First-principles data

Q: What does LDA give for B1 N2 Sb1 (P-3m1) (remark: doubtful)?
A: The average electron effective mass is 0.59 mₑ.

Q: What does LAK give for In3PAs2 (I-4m2)?
A: The average electron effective mass is 0.04 mₑ.

Q: What does PBE give for Al1 As3 Ga5 P3 (Pmm2) ([001] axis strained uniaxially by -2%)?
A: The average electron effective mass is 0.31 mₑ.

Task: estimate the PW91 result for Cd3 S2 Se1 (Cm) (-2.25% equibiaxial strain in (100)).
Answer: average electron effective mass 0.10 mₑ

Task: estimate the PBEsol result for Pb2BiTaO6 (Amm2).
Answer: average electron effective mass 0.52 mₑ

Task: estimate the PBE+D3(BJ) result for V2Mo2O11 (R-3m) (-1% uniaxial strain along [0001]).
Answer: average electron effective mass 0.65 mₑ

Task: estimate the PBEsol result for ScCu2GaO4 (C2/m).
Answer: average electron effective mass 0.48 mₑ

Task: estimate the PBE result for Ge1 Mg2 O4 Zn1 (Amm2).
Answer: average electron effective mass 0.81 mₑ

Task: estimate the PBE result for TiO2 (P42/nmc) (at 16 GPa).
Answer: average electron effective mass 0.66 mₑ
As measured, TiO2 (anatase, I41/amd) at ambient pressure has an electron mass of 1 m_e (approximate).

Q: What does rev-vdW-DF2 give for B1 Nb1 O4 (Cmmm)?
A: The average electron effective mass is 0.77 mₑ.

Q: What does GFN1-xTB (tight binding) give for GeSi2C3 (P63mc) (-2.4% biaxial strain in the (11-20) plane, other dimensions held)?
A: The average electron effective mass is 0.60 mₑ.

Task: estimate the PBEsol result for N1 O1 Ta1 (C2/m) ([001] axis strained uniaxially by +1.6%) (remark: doubtful).
Answer: average electron effective mass 1.11 mₑ

Q: What does PBE give for O4 Si1 Ti1 (P2<sub>1</sub>) (lattice fixed to that of GeSiO<sub>4</sub>)?
A: The average electron effective mass is 4.18 mₑ.

Task: estimate the rev-vdW-DF2 result for GaBN2 (Pmm2) (on the lattice of AlBN2).
Answer: average electron effective mass 0.49 mₑ

Q: What does PBEsol give for ordered Hf<sub>0.5</sub>Ti<sub>0.5</sub>SnO<sub>4</sub> (P3m1) (ε = +1.5% along [0001], all other strain components zero) (remark: doubtful)?
A: The average electron effective mass is 5.60 mₑ.

Q: What does LDA give for O6 Pb2 Sn1 Zr1 (Amm2) (-2% equibiaxial strain in (100))?
A: The average electron effective mass is 0.44 mₑ.

Task: estimate the RPBE result for Al3 B1 Ga2 N6 (P3m1).
Answer: average electron effective mass 0.29 mₑ

Q: What does r2SCAN give for K1 Nb1 O3 (P4mm) ([110] axis strained uniaxially by -2.25%) (remark: doubtful)?
A: The average electron effective mass is 0.44 mₑ.

Q: What does TASK give for rock-salt MgS (Fm-3m) ((111) biaxial strain, ε<sub>∥</sub> = +2.25%, ε<sub>⊥</sub> = 0)?
A: The average electron effective mass is 0.39 mₑ.

Q: What does PBE give for Zn6S3SeTe2 (P3m1) (-0.8% biaxial strain in the (0001) plane)?
A: The average electron effective mass is 0.14 mₑ.

Q: What does PBE+D3(BJ) give for Al2 Ga1 P3 (P3m1)?
A: The average electron effective mass is 0.34 mₑ.

Task: estimate the PBE result for ordered Ge<sub>0.5</sub>Si<sub>0.5</sub>O<sub>2</sub> (I-4) ([100] axis strained uniaxially by -1%).
Answer: average electron effective mass 0.56 mₑ

Q: What does r2SCAN give for tetragonal rutile SnO<sub>2</sub>?
A: The average electron effective mass is 0.21 mₑ.
Experiment gives it an electron mass of 0.3 m_e (density-of-states).

Q: What does LAK give for LaYAl2O6 (R32) (-1.5% biaxial strain in the (0001) plane)?
A: The average electron effective mass is 1.07 mₑ.

Q: What does AM05 give for Al3 As2 Sb1 (I-4m2) (ε = +1.5% along [001], all other strain components zero)?
A: The average electron effective mass is 0.11 mₑ.

Task: estimate the PBE result for hawleyite (CdS) (at 1 GPa).
Answer: average electron effective mass 0.12 mₑ
As measured, CdS (phase not stated) at ambient pressure has an electron mass of 0.21 m_e (averaged effective mass).

Q: What does PBE give for ordered InAg<sub>2</sub>Cl<sub>2.5</sub>Br<sub>0.5</sub> (P3m1)?
A: The average electron effective mass is 0.41 mₑ.

Q: What does LAK give for Br12 Ca1 Cs4 Pb3 (Im-3m)?
A: The average electron effective mass is 0.32 mₑ.

Task: estimate the PBE result for Cd2 Mg1 O6 Zn3 (P3m1) (-1% equibiaxial strain in (0001)) (remark: doubtful: the gap is so narrow that the bands may be inverted).
Answer: average electron effective mass 0.13 mₑ

Q: What does PBEsol give for S2 Ti1 (I-42d) (at 1.5 GPa)?
A: The average electron effective mass is 1.26 mₑ.
In experiments on S2 Ti1 (C6 (CdI2 type), P-3m1), the electron mass is 1.5 m_e (9e+20 carriers per cm³, 298 K, n-type, slightly Ti-rich).

Q: What does TPSS give for SnGe2O6 (C2) (-1% biaxial strain in the (010) plane)?
A: The average electron effective mass is 0.41 mₑ.

Task: estimate the r2SCAN result for ordered SnZr<sub>0.5</sub>Ti<sub>0.5</sub>O<sub>3</sub> (P4/mmm) (remark: doubtful).
Answer: average electron effective mass 0.79 mₑ